Computed values

With r2SCAN, we obtain for AgRhY in No. 194 an ε_2^inter(3 eV) of 13 and an ε_2^inter(5 eV) of 3.7. Calculations on Sc6Si2BiSe3 in C2/m with r2SCAN yield a volume per atom of 22 Å³ per atom. With r2SCAN, we obtain for Tl₈RhLa₂ in No. 123 a first-neighbor distance r(Rh–Tl) of 2.85 Å, a distance between nearest thallium atoms of 3.03 Å and a first-neighbor distance r(La–Tl) of 3.36 Å. With r2SCAN, we obtain for Ca2GeO4 in Fddd an average QTAIM charge of Ca of 1.61 e, an average QTAIM charge of Ge of 2.39 e and an average QTAIM charge of O of -1.40 e. With r2SCAN+rVV10, we obtain for C9H8O2S in P21 a density-of-states mass of conduction electrons of 4.2 mₑ, an effective density of states at the conduction band edge at 300 K of 2.1e+20 cm^-3, an energy offset of the second conduction band from the first of 0.00 eV, a hole eff. mass of 4.7 mₑ, a hole DOS effective mass of 5.5 mₑ and an effective density of states at the valence band edge at 300 K of 3.2e+20 cm^-3. With r2SCAN+rVV10, we obtain for In3Te in I4/mmm a density of states at the Fermi level with spin-orbit coupling of 0.32 per eV per atom. With r2SCAN, we obtain for SnTaRu₂ in No. 139 a tin 5p occupation number per atom of 2.7 and a barycentre of the filled part of the Sn 5p band referenced to the Fermi energy of -5.03 eV. With r2SCAN, we obtain for Ga₃In₄Ba in No. 123 an energy width ΔE of the hyperbolic window of 0.00 eV and an average interband dielectric loss factor ε″ over the 800–2500 nm band of 41.